Pt on W's site in 2H-WSe2 (space group P63/mmc) was studied in HSE06 hybrid DFT, where its maximum stable charge state equals 1 e.
a free pair of neutral scandium and technetium atoms (lowest state found, V(r)/(Z_1Z_2e²/4πε_0r)) was studied in scalar-relativistic r2SCAN (remark: not checked against measurements; r2SCAN's free Tc atom has a configuration that isn't the lowest in CCSD(T)), where its screening function at r = 1.5 Å equals 0.000432, its screening function at r = 1.6 Å equals 5.81e-05, its screening function at r = 1.8 Å equals -0.000338 and its screening function at r = 2 Å equals -0.000479.
electron-impact cracking of BBrI2 gas to BBrI⁺ + I + 2e⁻ was studied in CCSD(T)//ωB97X-D3(BJ) (remark: not checked against measurements), where its minimum energy thermochemically required for the reaction at 0 K equals 10.23 eV.
Within r2SCAN-D4//PBE0-D3(BJ), the gas-phase reaction WOF4 → WOF3 + F is found to have a BDE_298 of 553.6 kJ mol⁻¹.